Simulation summary

Li2HgBr2I2 [P1, No. 1] by HSE03+SOC -> computed band-gap energy 2.84 eV
Sr3YAl8 [P3m1, No. 156] by AM05 -> computed band-gap energy 0.00 eV
Al2GeSe [I-42d, No. 122], ε_biax = +1% in the (001) plane by HSE06 -> computed band-gap energy 1.92 eV
layered LCO [R-3m, No. 166] by HSE06 -> computed band-gap energy 4.24 eV
Ti3TaNb2W3Al3 [Imm2, No. 44] by TPSS -> computed band-gap energy 0.00 eV
CaF2 [Fm-3m] by GW (G0W0@r2SCAN) -> computed band-gap energy 10.82 eV; vs measured: band gap 12.1 eV (bulk)
RbInSe [Cmcm] by HISS -> computed band-gap energy 0.56 eV
ScPt2Al [P6_3/mmc, No. 194], lattice fixed to that of ScPt2Sn by r²SCAN -> computed band-gap energy 0.00 eV
AtCl3 [Cmc2_1, No. 36] by M05 -> computed band-gap energy 3.29 eV
ordered MgTe0.25Se0.75 [Pm-3m, No. 221], ε_biax = +2% in the (111) plane by HSE06 -> computed band-gap energy 1.77 eV
YScGa [P4/nmm, No. 129] by r²SCAN -> computed band-gap energy 0.00 eV
Y4HfZrP6 [Cmmm] by HISS+SOC -> computed band-gap energy 0.00 eV
Ta2Au [I4/mcm, No. 140], lattice fixed to that of Zr2Au by HSE06 -> computed band-gap energy 0.00 eV
Nb3TiC2Sn2 [P3m1, No. 156] by HSE06 -> computed band-gap energy 0.00 eV
CrSbF6 [R-3] by HSE06 -> computed band-gap energy 4.35 eV
SrCaPt2Al [Imm2, No. 44] by r²SCAN -> computed band-gap energy 0.00 eV